{"compound": "Pt3TeS4Se", "system": "V_S× (site 2 of 2) in a sheet, 36 atoms/cell", "method": "r2SCAN", "calculated maximum bandgap in the neighbourhood of the Fermi energy [eV]": 0.957, "calculated HOMO-LUMO gap [eV]": 0.957}
{"compound": "Mg2SiO4", "space_group": "P-3m1, No. 164", "system": "Pt_Mg (site 2 of 2), 1 of 12 replaced", "method": "r2SCAN+D3(BJ)-ATM", "total spin magnetic moment of the cell [Bohr magnetons]": 2, "largest on-site spin moment [Bohr magnetons]": 1.297}
{"compound": "ordered YTa0.5Nb0.5Si", "space_group": "P-4m2, No. 115", "system": "H_i×, 24-atom cell, μi = μi(pure element)", "method": "r2SCAN", "formation enthalpy [eV]": -1.05}
{"compound": "FeTiBa2O6", "space_group": "Fm-3m, No. 225", "system": "V_Ti×, 40-atom cell, μi = μi(pure element)", "method": "r2SCAN+rVV10", "formation enthalpy [eV]": 11.43}
{"compound": "Ru3Ta", "space_group": "P6_3/mmc, No. 194", "system": "(0001) slab, d_slab = 8.7 Å", "method": "r2SCAN+D3(BJ)-ATM", "vacuum work function [eV]": 4.55}
{"compound": "Sn2La2Sr", "space_group": "P4/mbm, No. 127", "system": "(1 0 0) slab, d_slab = 13.5 Å", "method": "SG4", "remark": "doubtful: it includes the strain energy of another functional's geometry", "surface energy γ [J m⁻²]": 1.06}
{"compound": "GaAgBaGe2", "space_group": "I-4m2, No. 119", "method": "PET-MAD-S 1.6 (machine-learned potential)", "bulk elastic modulus [GPa]": 55}
{"compound": "Nb6Si5", "space_group": "C2/c, No. 15", "system": "Zr_Nb (8-fold site), 1 of 24 replaced", "method": "PBEsol", "density of states within about 0.4 eV of the Fermi energy [states/eV per atom]": 0.527}
{"compound": "CuGdO2", "system": "(11-20)-oriented film, thickness t ≈ 7 Å (ordered-cell indices), La substitution at the outermost Gd sites", "method": "HISS", "EA [eV]": 0.91}
{"compound": "NiPdScSi3", "space_group": "C2/m, No. 12", "system": "In_Pd, 1 of 8 replaced", "method": "r2SCAN", "cell parameter a [Å]": 5.470, "b lattice parameter [Å]": 5.468, "c lattice constant [Å]": 12.45, "mean dopant–neighbour distance over the 8 closest atoms [Å]": 2.667, "volumetric strain based on volume per atom [%]": 1.266}
{"compound": "YScSe2", "space_group": "P-3m1", "method": "PBEsol", "E_f [eV atom⁻¹]": -1.74}
{"compound": "InZn3Eu2", "space_group": "Cm, No. 8", "method": "PBEsol", "mean In–neighbor distance (10 nearest neighbors) [Å]": 3.075, "mean Zn–neighbor distance (10 nearest neighbors) [Å]": 3.045}
{"compound": "Mg3MnN3", "space_group": "P-3", "system": "neutral N vacancy, 42-atom cell", "method": "HSE06", "calculated maximum bandgap in the neighbourhood of the Fermi energy [eV]": 0.636, "calculated HOMO-LUMO gap [eV]": 0.636, "total spin magnetic moment of the cell [Bohr magnetons]": 1, "largest on-site spin moment [Bohr magnetons]": 1.982}
{"compound": "Ir2Sr2O7", "space_group": "Fd-3m, No. 227", "system": "V_Sr×, 44-atom cell, μi = μi(pure element)", "method": "PET-OMat-S (machine-learned potential)", "formation enthalpy [eV]": 7.80}
{"compound": "MoCu2Cl6", "space_group": "R-3, No. 148", "system": "2D slab, 2 layers thick", "method": "MS-B86bl", "vacuum work function [eV]": 5.73}
{"compound": "Mg3Sc4Al", "space_group": "P4/mmm", "system": "neutral Al-on-Mg antisite (14-fold site), 32-atom cell", "method": "PBEsol", "density of states within about 0.4 eV of the Fermi energy [states/eV per atom]": 0.886}
{"compound": "Mn2CrC", "space_group": "Cmcm, No. 63", "method": "MACE-MPA-0 (machine-learned potential)", "remark": "without LO-TO splitting", "highest phonon wavenumber at q = 0 (without LO–TO splitting) [1/cm]": 547}
{"compound": "Bi2Fe", "space_group": "I4/mcm, No. 140", "system": "(1 0 1) slab, d_slab = 10.9 Å", "method": "PBEsol", "remark": "doubtful: the result may have an error that comes from the set-up or the analysis", "largest on-site spin moment [Bohr magnetons]": 2.497}
{"compound": "Ta2Pt", "space_group": "I4/mcm", "system": "(101) surface, 12.0 Å film", "method": "LDA", "density of states within about 0.2 eV of the Fermi energy [states/eV per atom]": 0.933}
{"compound": "Sn2Ir", "space_group": "Fm-3m, No. 225", "system": "In_Sn, 1 of 16 replaced", "method": "AM05", "density of states within about 0.4 eV of the Fermi energy [states/eV per atom]": 0.454}
{"compound": "CaRhN", "space_group": "P42/mmc", "system": "Ga substituting for Rh, 1 in 8", "method": "r2SCAN+SOC", "ΔE_sub [eV]": 0.43}
{"compound": "GaCr3C", "space_group": "Cmcm, No. 63", "system": "N_i×, 30 atoms/cell", "method": "PBEsol", "greatest distance moved by any host atom [Å]": 0.149}
{"compound": "Sc2Si3", "space_group": "Fdd2", "system": "Zr substituting for Sc, 1 in 12", "method": "HSE06", "density of states within about 0.4 eV of the Fermi energy [states/eV per atom]": 0.278}
{"compound": "Hf6InGaN", "space_group": "P3m1", "method": "WC", "density of states within about 0.4 eV of the Fermi energy [states/eV per atom]": 0.844}
{"compound": "BiCaO2I", "space_group": "Cmcm, No. 63", "system": "(1 1 0) slab, d_slab = 20.9 Å", "method": "PBEsol", "calculated direct gap Eg,dir [eV]": 2.894}
{"compound": "ordered Ta0.5Nb0.5CuAl", "space_group": "Amm2, No. 38", "system": "V_Cu× (site 3 of 3), 36-atom cell, μi = μi(pure element)", "method": "r2SCAN+SOC", "remark": "doubtful: it includes the strain energy of another functional's geometry", "formation enthalpy [eV]": 1.95}
{"compound": "NbWS2Se2", "space_group": "C2/m", "system": "sheet, 1 layer", "method": "rVV10", "calculated band-gap energy [eV]": 0.00}
{"compound": "PtBa2Si", "space_group": "Amm2, No. 38", "system": "Al_Si, 1 of 8 replaced", "method": "HSE06", "ΔE_sub [eV]": 0.63}
{"compound": "Bi2Ca3Sb", "space_group": "P-31m, No. 162", "system": "Sb_i×, 36-atom cell, μi = μi(pure element)", "method": "LDA", "remark": "doubtful: it includes the strain energy of another functional's geometry", "formation enthalpy [eV]": 0.42}
{"compound": "Ba5SbP2", "space_group": "Fmmm, No. 69", "system": "V_Sb×, 32-atom cell, μi = μi(pure element)", "method": "PBEsol", "formation enthalpy [eV]": 3.54}
{"compound": "Zr4C3Si", "space_group": "P6_3/mmc, No. 194", "system": "C_i×, 64 atoms/cell", "method": "HSE06", "density of states within about 0.4 eV of the Fermi energy [states/eV per atom]": 0.190}
{"compound": "In6NSbP2As2", "space_group": "Cm, No. 8", "method": "HSE06", "remark": "doubtful: it includes the strain energy of another functional's geometry", "excess enthalpy over a mechanical mixture of Cm In6NP3As2 and Cm In6NSb3As2 [meV atom⁻¹]": 20.21}